compound & symmetry & method & result \\
\hline
GaFeIr2 & P4/mmm, tetragonal & r²SCAN & principal component of the electric field gradient at the iridium site -2.46 ×10²¹ V/m²; asymmetry parameter of the electric field gradient at Ir 0.00; magnitude of the Ir quadrupole coupling constant 48.5 MHz; highest Ir NQR frequency 24.2 MHz \\
CuPt3Sr2 & R-3m, rhombohedral & r²SCAN & principal component of the electric field gradient at the platinum site -29.4 ×10²¹ V/m²; asymmetry parameter of the electric field gradient at Pt 0.45 \\